DFT results

[hybrid DFT (HSE06)] Ta6WC7 [C2/m], (100) surface, 9.8 Å film: calculated band gap = 0.00 eV
[HISS] SrAu2ZnSn [I-4m2], (100) surface, 4.4 Å film: calculated band gap = 0.00 eV
[HSE06+D3(BJ)] Se10Sn4V [C2/m], 2D slab, 1 ML: calculated band gap = 0.00 eV
[HISS] Hg2In3Li3S8 [P-4]: calculated band gap = 2.84 eV
[HSE12s] NTiZr (001) surface [C2/m], film 19.7 angstroms in thickness: calculated band gap = 0.00 eV
[optPBE-vdW] H2PdRb2 (110) surface [I4/mmm], film 9.0 angstroms in thickness: calculated band gap = 1.32 eV
[hybrid DFT (HSE06)] Ag2BaS2Se2Sn (100) surface [C2], film 8.2 angstroms in thickness: calculated band gap = 2.15 eV
[HSE12s] Au4MgTi (110) surface [P4/mmm], film 4.8 angstroms in thickness: calculated band gap = 0.00 eV
[HSEsol] AgInTiZn (110) surface [P4mm], film 6.3 angstroms in thickness: calculated band gap = 0.00 eV
[DFT (r2SCAN)] ordered Hg0.5Zn0.5Te (100) surface [Pna21], film 3.8 angstroms in thickness: calculated band gap = 1.77 eV
[hybrid DFT (HSE06)] Ca2CdP2Zn [P2/m]: calculated band gap = 1.41 eV
[HSE03] Sr2PdAl [R3m]: calculated band gap = 0.00 eV
[hybrid DFT (HSE06)] AuBa2P [R3m]: calculated band gap = 1.37 eV
[N12-SX] Cs3La3S5Te [Cm]: calculated band gap = 3.07 eV
[DD-r2SCANH] Cs4CdHgTe4 [I222]: calculated band gap = 3.00 eV
[TASK] wurtzite AlAs [P63mc]: calculated band gap = 2.91 eV; vs measured: AlAs (F-43m): band gap = 2.17 eV (298 K)
[MS-PBEl] V5Pd [C2/m], (110) surface, 11.4 Å film: calculated band gap = 0.00 eV
[hybrid DFT (HSE06)] ordered PdIn0.5Ga0.5 [P4/mmm]: calculated band gap = 0.00 eV
[PBEsol+U] MgMnBi2S4Br2 [C2/m] (remark: not the ground state): calculated band gap = 1.63 eV
[hybrid DFT (HSE06)] As2In4PSb (100) surface [I-42m], film 12.3 angstroms in thickness: calculated band gap = 0.00 eV
[BEEF-vdW] ordered SrSe0.8Te0.2 (001) surface [I4/m], film 6.3 angstroms in thickness: calculated band gap = 2.42 eV
[hybrid DFT (HSE06)] TiNbAlN [P-6m2]: calculated band gap = 0.00 eV
[HISS+SOC] ordered CdS0.75Te0.25 (11-20) surface [R3m], film 8.5 angstroms in thickness: calculated band gap = 2.41 eV
[DFT (PBEsol)] imiterite (Ag2HgS2) [P21/c], (010) slab, film 11.8 angstroms in thickness: calculated band gap = 0.47 eV